## ZnTl3Br5 (space group I4/mcm, No. 140)
r2SCAN+rVV10 results
distance to the next valence band: 0.00 eV